Compound & Space group & System & Functional & Remark & Result \\
\hline
HfNi₂Si₂ & I4/mmm & Zn incorporated on the Si sublattice, site fraction 1/10 & LDA & doubtful: it includes the strain energy of another functional's geometry & energy of substitution 1.7 eV \\
TiNbMo₂ & F-43m & neutral antisite Ti on the Mo sublattice (next to 4 Mo and 4 Ti), pure-element reservoirs, 32-atom supercell & PBEsol & - & defect formation enthalpy ΔHf 0.2 eV \\
TaNbAs₂Se₂ & C2/c & - & r2SCAN & - & mass density 8.485 g/cc; mean nearest-neighbour distance 2.638 Å; lattice parameter a 6.278 Å; cell parameter along the b axis 12.27 Å; c lattice constant 6.276 Å; angle between the a and c axes of the conventional cell 109.6 degrees \\
Cs₂TeCl₄Br₂(100) surface & I4/mmm & slab thickness = 7.5 Å & v2-sregTM & - & calculated direct band gap 2.966 eV \\